harmonic transition-state theory on RPBE//rev-vdW-DF2 gives the reaction AlCl4* → AlCl3* + Cl* on Al-terminated γ-TiAl(110) a 200 °C forward rate constant, log10(k/s⁻¹) of 12.3, a 300 °C forward rate constant, log10(k/s⁻¹) of 12.3, a 400 °C forward rate constant, log10(k/s⁻¹) of 12.3 and a log10 of the backward rate constant in site⁻¹ s⁻¹ at 300 °C and unit coverages of 8.5.

harmonic transition-state theory on optB88-vdW//rev-vdW-DF2 predicts that the elementary step CH₃CHNCH₃* + * → CH₃CNCH₃* + H* on Cu(111) (remark: the same calculation in rev-vdW-DF2 missed its lab check on barriers) has a 200 °C forward rate constant, log10(k/s⁻¹) of 2.8, a 300 °C forward rate constant, log10(k/s⁻¹) of 4.6, a 400 °C forward rate constant, log10(k/s⁻¹) of 5.8, a log10 of the backward rate constant in site⁻¹ s⁻¹ at 300 °C and unit coverages of 7.4 and a base-10 logarithm of the reactive sticking coefficient at 300 °C of -5.3.

harmonic transition-state theory on r²SCAN+rVV10//rev-vdW-DF2 gives CH₃I(ads) → CH₃(ads) + I(ads) on Si-terminated NbSi₂(10-12) (remark: the same calculation in rev-vdW-DF2 missed its lab check on barriers) a 200 °C forward rate constant, log10(k/s⁻¹) of 4.9, a 300 °C forward rate constant, log10(k/s⁻¹) of 6.3, a 400 °C forward rate constant, log10(k/s⁻¹) of 7.2, a log10 of the backward rate constant in site⁻¹ s⁻¹ at 300 °C and unit coverages of -10.1 and a base-10 logarithm of the reactive sticking coefficient at 300 °C of -3.0.

harmonic transition-state theory on rev-vdW-DF2 gives SiBrCl₂(ads) → SiBrCl(ads) + Cl(ads) on Si-terminated Mo₃Si(110) (remark: this method missed its lab check on barriers) a 200 °C forward rate constant, log10(k/s⁻¹) of 9.5, a 300 °C forward rate constant, log10(k/s⁻¹) of 10.1, a 400 °C forward rate constant, log10(k/s⁻¹) of 10.5 and a log10 of the backward rate constant in site⁻¹ s⁻¹ at 300 °C and unit coverages of 10.8.

harmonic transition-state theory on RPBE//rev-vdW-DF2 gives CH₃C(CH)NCCHN(ads) → CH₃C(CH)NC(ads) + HCN(ads) on mixed-terminated (Co/Si) CoSi(100) a 200 °C forward rate constant, log10(k/s⁻¹) of 2.7, a 300 °C forward rate constant, log10(k/s⁻¹) of 4.6, a 400 °C forward rate constant, log10(k/s⁻¹) of 6.0 and a log10 of the backward rate constant in site⁻¹ s⁻¹ at 300 °C and unit coverages of 2.8.

harmonic transition-state theory on optB88-vdW//rev-vdW-DF2 gives MoF₆* + SiH₃* → MoF₅* + SiH₃F* on Mo(110) (remark: the same calculation in rev-vdW-DF2 missed its lab check on barriers; an adsorbed state has a lower form, perhaps behind a barrier; only an estimate, as no saddle converged) a log10 of the forward rate constant in s⁻¹ at 200 °C, per site at unit coverages of -0.4, a log10 of the forward rate constant in s⁻¹ at 300 °C, per site at unit coverages of 1.8 and a log10 of the forward rate constant in s⁻¹ at 400 °C, per site at unit coverages of 3.4.

harmonic transition-state theory on rev-vdW-DF2 predicts that the reaction CNH2* → NH2* + C* on Si-terminated C49-TiSi2(021) (axes a < c < b) (remark: this method missed its lab check on barriers) has a 200 °C forward rate constant, log10(k/s⁻¹) of 8.6, a 300 °C forward rate constant, log10(k/s⁻¹) of 9.5, a 400 °C forward rate constant, log10(k/s⁻¹) of 10.1 and a log10 of the backward rate constant in site⁻¹ s⁻¹ at 300 °C and unit coverages of -4.6.

harmonic transition-state theory on optB88-vdW//rev-vdW-DF2 gives the decomposition of surface-bound CHC to surface-bound C2 and H on Ru(0001) with 11.8 coadsorbed F atoms per nm² (lateral cell area: 1.02 nm²) (remark: the same calculation in rev-vdW-DF2 missed its lab check on clean surfaces' barriers; the layer rearranges into a higher form than its reference, and a lower one may exist) a 200 °C forward rate constant, log10(k/s⁻¹) of -6.7, a 300 °C forward rate constant, log10(k/s⁻¹) of -3.2, a 400 °C forward rate constant, log10(k/s⁻¹) of -0.8 and a log10 of the backward rate constant in site⁻¹ s⁻¹ at 300 °C and unit coverages of 10.2.

harmonic transition-state theory on optB88-vdW//rev-vdW-DF2 gives the Langmuir–Hinshelwood reaction between Al(N(CH₃)₂)3* and NiCl₂* yielding Al(N(CH₃)₂)3Cl* and NiCl* on the Al/Ni-terminated NiAl(110) slab (remark: the same calculation in rev-vdW-DF2 missed its lab check on barriers; only an estimate, as no saddle converged) a log10 of the forward rate constant in s⁻¹ at 200 °C, per site at unit coverages of 2.3, a log10 of the forward rate constant in s⁻¹ at 300 °C, per site at unit coverages of 3.9, a log10 of the forward rate constant in s⁻¹ at 400 °C, per site at unit coverages of 5.0 and a log10 of the backward rate constant in site⁻¹ s⁻¹ at 300 °C and unit coverages of 7.7.

harmonic transition-state theory on rev-vdW-DF2 predicts that the reaction Rh(hfac)(CO)2* + H* → Rh(CO)2* + Hhfac* on Rh(111) (Hhfac: hexafluoroacetylacetone (enol), hfac: hexafluoroacetylacetonate) (remark: this method missed its lab check on barriers; the saddle is only one stage's, and another may be higher; DFT didn't follow the whole path) has a log10 of the forward rate constant in s⁻¹ at 200 °C, per site at unit coverages of -0.8, a log10 of the forward rate constant in s⁻¹ at 300 °C, per site at unit coverages of 1.8, a log10 of the forward rate constant in s⁻¹ at 400 °C, per site at unit coverages of 3.7 and a log10 of the backward rate constant in site⁻¹ s⁻¹ at 300 °C and unit coverages of 4.9.

harmonic transition-state theory on optB88-vdW//rev-vdW-DF2 gives the surface step CH₂CH* + O* → C₂H₂* + OH* on the (111) face of iridium (remark: the same calculation in rev-vdW-DF2 missed its lab check on barriers) a log10 of the forward rate constant in s⁻¹ at 200 °C, per site at unit coverages of 1.1, a log10 of the forward rate constant in s⁻¹ at 300 °C, per site at unit coverages of 3.3, a log10 of the forward rate constant in s⁻¹ at 400 °C, per site at unit coverages of 4.8 and a log10 of the backward rate constant in site⁻¹ s⁻¹ at 300 °C and unit coverages of 2.7.

harmonic transition-state theory on rev-vdW-DF2 gives CHC(ads) → C2(ads) + H(ads) on Si-terminated TaSi₂(10-12) (remark: this method missed its lab check on barriers) a 200 °C forward rate constant, log10(k/s⁻¹) of -3.2, a 300 °C forward rate constant, log10(k/s⁻¹) of -0.3, a 400 °C forward rate constant, log10(k/s⁻¹) of 1.8 and a log10 of the backward rate constant in site⁻¹ s⁻¹ at 300 °C and unit coverages of 5.3.